Computed values

1. Rh adatom on Mo(100): DFT (PBEsol) nearest Mo neighbor distance at the minimum-energy binding site 2.56 angstrom, Δz from the clean surface's topmost atom, at the most stable binding site 1.17 angstrom, Bader charge q in the most favorable site -0.84 e, unsigned Hirshfeld spin moment of the adatom in its ground-state adsorption site 0.00 Bohr magnetons